Within LDA, CaZn2Sb2 in P-3m1 (P = 1 GPa) is found to have a density of electronic states g(E) within roughly 0.2 eV on either side of the Fermi level of 0.047 states/eV per atom.
ordered Sc0.5In0.5N in P4/mmm (1/1 superlattice) was studied in PBEsol, where its K_0 equals 194 GPa.